r2SCAN predicts that CaAu2SiSTe3 (space group Cm) (remark: doubtful) has a mean electronic relative permittivity of 9.784 and a long-wavelength refractive index (mean over directions) of 3.128.